Task: estimate the r2SCAN+U+rVV10 result for Br5 Co1 K2 (I4mm).
Answer: site moments (Co) 2.32 μB

Q: What does DFT (r2SCAN) give for Ag4 Al2 Mg3 (C2/m)?
A: The nearest neighbours (Ag–Al) is 2.60 Å, the nearest neighbours (Mg–Ag) is 2.93 Å and the nearest neighbours (Mg–Mg) is 2.93 Å.

Q: What does r2SCAN shifted to the HSE06 gap give for Co1 Gd1 H6 (R$\bar{3}$m)?
A: The refractive index at 589 nm (across c) is 2.57 and the refractive index at 589 nm (along c) is 2.65.

Q: What does DFT (r2SCAN) give for AgZr2S4 (Fd-3m)?
A: The interband ε2 (0.5 eV) is 4.7, the interband ε2 (0.75 eV) is 2.4, the interband ε2 (1 eV) is 2.9, the interband ε2 (1.25 eV) is 2.5, the interband ε2 (1.5 eV) is 0.74 and the interband ε2 (2 eV) is 1.2.

Task: estimate the DFT (r2SCAN) result for LiMgPS4 (I-4).
Answer: energy above hull 18 meV/atom, cohesive energy 3.63 eV/atom and density 1.98 g/cm³

Task: estimate the DFT (r2SCAN) result for Ta2CrB2 (P4/mbm).
Answer: electrons per atom (filled shells, Ta 5d) 3.9, band centre from the Fermi level (filled shells, Ta 5d) -3.37 eV, electrons per atom (filled shells, Cr 3d) 5.1, band centre from the Fermi level (filled shells, Cr 3d) -1.96 eV, electrons per atom (filled shells, B 2p) 2.6 and band centre from the Fermi level (filled shells, B 2p) -4.07 eV

Task: estimate the DFT (r2SCAN) result for Cu4 Ga2 Mn1 Sc1 (P4/mmm).
Answer: energy of formation -0.2 eV/atom

Q: What does DFT (r2SCAN) give for Ce1 F6 Tl1 (Fm$\bar{3}$m)?
A: The volume is 23 Å³/atom.

Q: What does r2SCAN+rVV10 give for Cl5 Ge1 K1 Sr1 (C2/c)?
A: The mean electron mass is 1.90 m_e.

Q: What does DFT (r2SCAN) give for Rh4 Sn3 Sr2 Zn1 (P$\bar{4}$m2)?
A: The plasma frequency is 3.78 eV, the rms Fermi velocity is 5.21 ×10⁵ m/s, the resistivity times mean free path is 18.3 ×10⁻¹⁶ Ω m², the lowest plasma frequency is 3.04 eV, the highest plasma frequency is 4.10 eV and the resistivity times mean free path along best axis is 15.5 ×10⁻¹⁶ Ω m².

Q: What does r2SCAN+rVV10 give for Fr1 Li1 S1 (P4/nmm)?
A: The mean electron mass is 0.41 m_e.

Q: What does DFT (r2SCAN) give for Ir1 Rh3 Y2 (R$\bar{3}$m)?
A: The states at the Fermi level is 0.47 per eV per atom.

Q: What does DFT (r2SCAN) give for Ge1 Mn3 Si2 Ti3 (P$\bar{6}$2m)?
A: The unscreened plasma energy of free electrons is 2.33 eV, the least unscreened plasma energy over polarisations is 1.65 eV, the lowest plasmon is 18.20 eV, the plasmonic quality −ε1/ε2 at 633 nm is 0.09, the sunlight absorbed by an opaque piece is 46 % and the daylight through a 10 nm film is 26 %.

Q: What does DFT (r2SCAN) give for As5 Mn2 Pr4 (P$\bar{3}$m1)?
A: The nearest neighbours (Mn–As) is 2.51 Å and the nearest neighbours (Pr–As) is 2.98 Å.

Q: What does DFT (r2SCAN) give for In2 Pd3 Ti1 (P4/mmm)?
A: The bulk modulus is 142 GPa.

Task: estimate the r2SCAN with spin–orbit coupling result for C20H24 (R-3).
Answer: valence spin splitting 0.00 meV, valence spin splitting coefficient α 0.00 eV Å, conduction spin splitting 0.00 meV and conduction spin splitting coefficient α 0.00 eV Å

Task: estimate the DFT (r2SCAN) result for Ca2 Co1 (I4/mmm).
Answer: unscreened plasma energy of free electrons 1.31 eV, least unscreened plasma energy over polarisations 0.99 eV, lowest plasmon 7.36 eV, plasmonic quality −ε1/ε2 at 633 nm 0.28, sunlight absorbed by an opaque piece 45 % and daylight through a 10 nm film 34 %

Q: What does DFT (r2SCAN) give for Al1 Hf5 Ru6 (Immm)?
A: The mean interband ε2 from 800 to 2500 nm is 18.

Q: What does DFT (r2SCAN) give for C1 In1 Mn1 Mo1 (P$\bar{3}$m1)?
A: The volume is 14 Å³/atom.

Q: What does r2SCAN+rVV10 give for AuSn2Te (R-3m)?
A: The nearest neighbours (Au–Sn) is 2.82 Å and the nearest neighbours (Sn–Te) is 3.13 Å.

Q: What does DFT (r2SCAN) give for F1 La1 O4 Ru1 (C2/m)?
A: The energy of formation is -2.2 eV/atom.

Task: estimate the r2SCAN+rVV10 result for Cr1 I1 Se1 (Cmcm).
Answer: electrons per atom (filled shells, Cr 3d) 4.7, band centre from the valence band top (filled shells, Cr 3d) -2.19 eV, electrons per atom (filled shells, Se 4p) 4.6, band centre from the valence band top (filled shells, Se 4p) -2.97 eV, electrons per atom (filled shells, I 5p) 5.3 and band centre from the valence band top (filled shells, I 5p) -2.23 eV

Q: What does DFT (r2SCAN) give for Mo1 Ti2 V1 (F$\bar{4}$3m)?
A: The absorption of a small sphere in water (400 to 700 nm) is 13 μm²/μm³ and the absorption of a small sphere in water (700 to 1350 nm) is 4.4 μm²/μm³.

Q: What does r2SCAN+U give for Cr2 Cu1 Fe1 O7 (P1)?
A: The shear modulus is 48.5 GPa, the Young's modulus is 125 GPa, the Poisson ratio is 0.29, the density is 4.33 g/cm³, the hydrostatic bulk modulus is 93.5 GPa and the universal anisotropy index is 0.34.